Relaxed structures from a DFT study of F on O's site next to interstitial H in Al2O3 (R-3c)

They can include metastable forms and reference structures, such as a clean host or a free molecule. Learned potentials proposed many of the starting structures, and made any amorphous part.

A periodic cell (Al76FHO113, charge +1, net moment 1 μB), relaxed in HSE06:
191
Lattice="4.7596 10.9917 -4.3321 7.1393 -9.6178 -4.3321 -11.8989 -1.374 -4.3321" pbc="T T T"
Al -0.003 0.006 -11.069
Al 0.003 -2.737 -10.584
Al -2.394 1.379 -10.578
Al 2.383 1.383 -10.548
O -3.104 -5.378 -9.754
O -0.729 1.274 -9.757
O -0.926 -4.112 -9.748
O -3.112 -2.852 -9.747
O 1.65 -2.851 -9.741
O -0.732 -1.251 -9.747
O 4.033 -1.257 -9.738
O -3.306 0.005 -9.746
O 1.453 0.011 -9.746
O 6.218 0.008 -9.741
O 4.032 1.268 -9.739
O -3.115 2.868 -9.739
O 1.646 2.866 -9.747
O -0.926 4.127 -9.749
O -3.112 5.391 -9.743
Al -4.756 -5.485 -8.907
Al 0.001 -5.483 -8.898
Al -2.382 -1.366 -8.902
Al 2.379 -1.368 -8.898
Al 7.139 -1.365 -8.903
Al -4.764 2.752 -8.902
Al -0.007 2.756 -8.9
Al 4.761 2.757 -8.9
Al -2.375 6.873 -8.899
Al -2.376 -4.113 -8.42
Al 2.373 -4.11 -8.417
Al -4.763 0.004 -8.422
Al -0.005 0.006 -8.42
Al 4.758 0.006 -8.413
Al 9.514 0.014 -8.425
Al -2.386 4.128 -8.414
Al 2.376 4.13 -8.42
Al -4.765 8.206 -8.408
Al -4.842 -8.234 -8.348
O -3.829 -9.595 -7.608
O -1.651 -8.366 -7.588
O -6.449 -8.345 -7.565
O -4.031 -6.771 -7.593
O 0.725 -6.748 -7.579
O -6.215 -5.5 -7.585
O -1.461 -5.494 -7.584
O 3.291 -5.482 -7.575
O -4.029 -4.239 -7.584
O 0.722 -4.226 -7.578
O 5.487 -4.234 -7.569
O -6.406 -2.635 -7.578
O -1.653 -2.628 -7.58
O 3.105 -2.628 -7.575
O 7.866 -2.628 -7.579
O -3.839 -1.37 -7.581
O 0.92 -1.364 -7.577
O 5.682 -1.367 -7.576
O 10.441 -1.351 -7.582
O -6.416 -0.109 -7.575
O -1.655 -0.104 -7.581
O 3.104 -0.104 -7.576
O 7.867 -0.103 -7.58
O -4.038 1.49 -7.58
O 0.724 1.494 -7.58
O 5.483 1.493 -7.576
O 10.252 1.507 -7.592
O -6.22 2.76 -7.58
O -1.461 2.754 -7.58
O 3.297 2.756 -7.579
O 8.055 2.753 -7.58
O -4.035 4.016 -7.576
O 0.725 4.016 -7.578
O 5.483 4.017 -7.581
O -6.413 5.619 -7.579
O -1.652 5.61 -7.576
O 3.104 5.616 -7.582
O -3.835 6.864 -7.573
O 0.922 6.875 -7.579
O -6.413 8.136 -7.571
O -1.65 8.134 -7.577
O -4.03 9.705 -7.554
Al -7.159 -6.85 -6.72
Al -2.378 -6.866 -6.735
Al 2.374 -6.862 -6.736
Al -4.753 -2.748 -6.738
Al -0.003 -2.739 -6.736
Al 4.756 -2.737 -6.736
Al 9.514 -2.698 -6.74
Al -7.118 1.382 -6.735
Al -2.387 1.38 -6.745
Al 2.375 1.382 -6.743
Al 7.134 1.38 -6.737
Al -4.765 5.497 -6.731
Al -0.003 5.504 -6.738
Al 4.755 5.506 -6.745
Al -2.366 9.614 -6.722
Al 2.378 -9.609 -6.256
Al -4.764 -5.49 -6.253
Al -0.003 -5.486 -6.252
Al 4.734 -5.473 -6.252
Al -7.123 -1.386 -6.259
Al -2.384 -1.37 -6.257
Al 2.376 -1.365 -6.251
Al 7.132 -1.365 -6.255
Al -4.76 2.76 -6.257
Al -0.009 2.754 -6.259
Al 4.76 2.755 -6.257
Al -9.45 2.863 -6.336
Al -2.381 6.873 -6.25
Al 2.377 6.883 -6.259
Al 7.133 6.872 -6.254
O 4.034 -9.715 -5.418
O 1.651 -8.123 -5.412
O 6.459 -8.083 -5.41
O -0.927 -6.868 -5.418
O 3.841 -6.861 -5.412
O -3.112 -5.606 -5.419
O 1.649 -5.601 -5.411
O 6.434 -5.624 -5.421
O -5.489 -4.007 -5.415
O -0.731 -4.003 -5.413
O 4.028 -4.001 -5.406
O -8.066 -2.744 -5.408
O -3.303 -2.746 -5.416
O 1.453 -2.736 -5.408
O 6.216 -2.746 -5.414
O -10.27 -1.512 -5.371
O -5.484 -1.486 -5.412
O -0.735 -1.478 -5.411
O 4.03 -1.481 -5.414
O -7.823 0.102 -5.374
O -3.115 0.116 -5.415
O 1.644 0.126 -5.406
O 6.407 0.119 -5.412
O -5.682 1.386 -5.412
O -0.931 1.382 -5.414
O 3.831 1.385 -5.407
O -7.874 2.645 -5.42
O -3.116 2.642 -5.42
O 1.646 2.646 -5.412
O 6.406 2.641 -5.412
O -5.493 4.242 -5.412
O -0.73 4.236 -5.4
O 4.031 4.246 -5.421
O -3.307 5.504 -5.409
O 1.452 5.503 -5.411
O 6.213 5.501 -5.414
O -0.73 6.762 -5.409
O 4.029 6.769 -5.418
O 1.649 8.366 -5.414
O 6.407 8.354 -5.41
O 3.833 9.632 -5.413
F -10.368 1.494 -5.339
Al 4.744 -8.239 -4.571
Al -2.381 -4.117 -4.574
Al 2.372 -4.113 -4.567
Al -4.765 0 -4.57
Al -0.013 0.006 -4.579
Al 4.759 0.003 -4.576
Al -2.396 4.131 -4.579
Al 2.383 4.134 -4.613
Al 4.75 8.253 -4.571
Al -9.445 -0.094 -4.487
Al 2.374 -6.861 -4.086
Al -4.758 -2.744 -4.089
Al -0.004 -2.737 -4.088
Al 4.759 -2.744 -4.088
Al -7.123 1.385 -4.079
Al -2.405 1.369 -4.108
Al 2.38 1.386 -4.102
Al -0.005 5.509 -4.089
Al 4.77 5.513 -4.102
O 3.307 -0.014 -3.258
O -1.702 2.868 -3.264
O 3.123 2.907 -3.255
O 3.107 5.429 -3.27
O 3.1 -5.377 -3.244
O 0.918 -4.11 -3.247
O 3.108 -2.858 -3.244
O -1.653 -2.85 -3.248
O -4.032 -1.255 -3.247
O 0.727 -1.239 -3.241
O -6.216 0.003 -3.238
O -1.462 0.018 -3.241
O -4.04 1.269 -3.249
O 0.699 1.305 -3.247
O 0.928 4.116 -3.219
Al -0.104 2.774 -2.481
Al -2.384 -1.367 -2.408
Al 2.381 -1.383 -2.402
H 2.366 1.389 -2.085
Al -0.006 0.003 -1.921

A periodic cell (Al76FHO113, charge -1, net moment 1 μB), relaxed in HSE06:
191
Lattice="4.7596 10.9917 -4.3321 7.1393 -9.6178 -4.3321 -11.8989 -1.374 -4.3321" pbc="T T T"
Al -0.005 0 -11.068
Al 0.003 -2.742 -10.582
Al -2.387 1.377 -10.591
Al 2.377 1.379 -10.59
O -3.154 -5.355 -9.752
O -3.299 -0.015 -9.775
O 4.038 1.267 -9.758
O -3.102 2.873 -9.762
O -0.95 -4.095 -9.74
O -3.123 -2.844 -9.738
O 1.656 -2.815 -9.75
O -0.726 -1.258 -9.745
O 4.037 -1.255 -9.747
O 1.459 0.01 -9.746
O 6.221 -0.003 -9.748
O -0.73 1.262 -9.749
O 1.643 2.857 -9.745
O -0.922 4.119 -9.746
O -3.113 5.38 -9.746
Al -4.784 -5.494 -8.901
Al -0.049 -5.47 -8.883
Al -2.382 -1.36 -8.903
Al 2.386 -1.358 -8.905
Al 7.144 -1.38 -8.899
Al -0.002 2.747 -8.904
Al 4.763 2.754 -8.907
Al -2.392 6.856 -8.901
Al -4.732 2.738 -8.839
Al -4.77 -8.244 -8.423
Al -2.411 -4.104 -8.417
Al 2.363 -4.099 -8.437
Al -4.765 0.013 -8.409
Al 0.007 0.001 -8.424
Al 4.765 0 -8.427
Al 9.52 -0.003 -8.411
Al -2.385 4.112 -8.414
Al 2.381 4.114 -8.416
Al -4.763 8.24 -8.42
O -3.931 1.485 -7.696
O -3.846 -9.622 -7.583
O -6.412 -8.359 -7.582
O -1.679 -8.359 -7.574
O -4.041 -6.756 -7.58
O -6.228 -5.501 -7.581
O 3.311 -5.472 -7.593
O -1.512 -5.448 -7.553
O -4.055 -4.229 -7.575
O 0.718 -4.215 -7.575
O 5.491 -4.237 -7.582
O -6.414 -2.644 -7.573
O -1.652 -2.63 -7.574
O 3.111 -2.63 -7.581
O 7.863 -2.634 -7.578
O -3.839 -1.368 -7.566
O 0.93 -1.368 -7.575
O 5.679 -1.376 -7.582
O 10.438 -1.37 -7.573
O -6.455 -0.123 -7.601
O -1.633 -0.12 -7.586
O 3.116 -0.109 -7.585
O 7.862 -0.117 -7.581
O 0.742 1.482 -7.583
O 5.493 1.483 -7.585
O 10.25 1.485 -7.58
O -1.429 2.746 -7.589
O 3.306 2.741 -7.576
O 8.056 2.748 -7.599
O -4.024 4.013 -7.563
O 0.737 4.005 -7.573
O 5.493 4.004 -7.59
O -6.42 5.617 -7.585
O -1.651 5.601 -7.574
O 3.112 5.597 -7.566
O 0.927 6.843 -7.571
O -3.84 6.868 -7.58
O -6.413 8.134 -7.579
O -1.657 8.118 -7.571
O -4.032 9.728 -7.578
O 0.567 -6.718 -7.481
O -6.206 2.727 -7.516
Al 2.341 -6.919 -6.964
Al -2.37 1.371 -6.759
Al -2.371 9.627 -6.752
Al -7.15 -6.878 -6.737
Al -2.389 -6.855 -6.732
Al -4.763 -2.75 -6.727
Al 4.76 -2.756 -6.738
Al 0.009 -2.746 -6.734
Al 9.515 -2.738 -6.732
Al -7.211 1.384 -6.71
Al 2.388 1.371 -6.735
Al 7.144 1.381 -6.733
Al -4.764 5.489 -6.748
Al -0.002 5.48 -6.73
Al 4.77 5.481 -6.726
Al -4.767 -5.506 -6.254
Al 4.736 -5.511 -6.257
Al -7.138 -1.382 -6.255
Al -2.351 -1.398 -6.256
Al 2.385 -1.38 -6.256
Al 7.131 -1.367 -6.252
Al 0.01 2.739 -6.257
Al 4.771 2.744 -6.255
Al -9.582 2.776 -6.253
Al -2.383 6.869 -6.254
Al 7.136 6.851 -6.252
Al 2.398 -9.623 -6.223
Al -0.01 -5.489 -6.217
Al 2.388 6.853 -6.246
Al -4.811 2.735 -6.023
F -5.132 0.832 -5.863
O -3.017 2.615 -5.451
O 4.042 -9.761 -5.391
O 1.64 -8.136 -5.448
O 6.405 -8.142 -5.415
O -0.951 -6.865 -5.384
O 3.838 -6.886 -5.434
O -3.121 -5.612 -5.402
O 1.649 -5.597 -5.417
O 6.396 -5.611 -5.413
O -5.495 -4.043 -5.401
O -0.728 -4.01 -5.393
O 4.031 -4.011 -5.417
O -8.065 -2.758 -5.412
O -3.295 -2.773 -5.412
O 1.468 -2.755 -5.41
O 6.206 -2.744 -5.414
O -5.487 -1.561 -5.384
O -10.259 -1.501 -5.407
O -0.701 -1.507 -5.412
O 4.031 -1.487 -5.414
O -2.981 0.044 -5.358
O -7.918 0.077 -5.429
O 1.662 0.105 -5.414
O 6.406 0.112 -5.412
O -10.468 1.371 -5.412
O -0.872 1.359 -5.412
O 3.834 1.371 -5.419
O 1.656 2.634 -5.412
O 6.41 2.637 -5.409
O -8.005 2.718 -5.384
O -0.718 4.233 -5.414
O 4.039 4.222 -5.4
O -5.552 4.356 -5.438
O -3.301 5.498 -5.414
O 1.458 5.488 -5.406
O 6.221 5.479 -5.391
O 4.035 6.745 -5.408
O -0.728 6.756 -5.412
O 1.66 8.335 -5.402
O 6.412 8.345 -5.41
O 3.844 9.602 -5.408
Al 4.752 -8.245 -4.576
Al -2.377 -4.135 -4.562
Al 2.382 -4.135 -4.574
Al -9.544 -0.009 -4.573
Al 0.021 -0.021 -4.57
Al 4.756 0.002 -4.568
Al -2.371 4.117 -4.58
Al 2.382 4.119 -4.567
Al 4.761 8.231 -4.566
Al -4.643 -0.14 -4.502
H -5.057 2.437 -4.452
Al 2.382 -6.866 -4.166
Al -4.769 -2.812 -4.086
Al 0.008 -2.762 -4.084
Al 4.752 -2.749 -4.09
Al -2.324 1.345 -4.103
Al -7.19 1.414 -4.093
Al 2.379 1.367 -4.089
Al -0.002 5.497 -4.087
Al 4.77 5.48 -4.068
O 3.106 -5.39 -3.258
O -6.184 0.008 -3.285
O 3.29 -0.017 -3.253
O -1.647 2.852 -3.252
O 3.095 5.392 -3.255
O 0.924 -4.131 -3.234
O -1.644 -2.875 -3.239
O 3.108 -2.869 -3.246
O -4.019 -1.345 -3.22
O 0.741 -1.279 -3.246
O -1.422 -0.027 -3.229
O -3.928 1.134 -3.193
O 0.736 1.253 -3.241
O 3.079 2.865 -3.247
O 0.907 4.121 -3.243
Al -2.362 -1.397 -2.388
Al 2.383 -1.388 -2.402
Al -0.012 2.736 -2.402
Al 0.001 -0.012 -1.922
